Computed values

Q: What does PET-OMat-S (machine-learned potential) give for tetragonal Au<sub>5</sub>Ag<sub>4</sub>Zn<sub>4</sub> (I4/m)?
A: The volume is 16.9 A^3/atom.

Task: estimate the MACE-MPA-0 (machine-learned potential) result for Mn substituting for Mo in WMoSi2 (P4mm) (1 in 8).
Answer: substitutional energy 0.24 eV

Q: What does r²SCAN give for a (100) surface slab of K<sub>2</sub>CaBr<sub>4</sub> (thickness: approx. 12 Å, indexing: ordered cell, substitution: I for outermost Br)?
A: The conduction band minimum below the vacuum level is 1.50 eV.

Task: estimate the r²SCAN+D3(BJ) result for the (100) surface of orthorhombic Cs<sub>2</sub>SnBrI<sub>3</sub> (Immm) (11.5-Å-thick slab).
Answer: conduction band minimum below the vacuum level 3.15 eV

Task: estimate the r²SCAN result for orthorhombic Hf<sub>2</sub>SnN<sub>4</sub> (Cmcm).
Answer: E<sub>form</sub> -1.12 eV/atom

Task: estimate the HSE06 result for a neutral arsenic vacancy defect (next to 3 Al and 1 In) in monoclinic InAl<sub>5</sub>As<sub>6</sub> (C2) (cell size N<sub>atoms</sub> = 48).
Answer: average nearest-neighbor outward relaxation at the defect site -0.181 Å and maximum host-atom displacement 0.932 Å

Q: What does HSE06 give for the (111) surface of cubic PdIn<sub>2</sub> (Fm-3m) (14.7-Å-thick slab)?
A: The DOS within ~0.2 eV of E<sub>F</sub> is 0.320 states/eV per atom.

Q: What does HSE06 give for a (010) surface slab of ordered CaGa<sub>1.5</sub>Al<sub>0.5</sub> (thickness: approx. 9 Å, indexing: ordered cell, substitution: Ge for outermost Al)?
A: The calculated E<sub>g</sub> is 0.00 eV.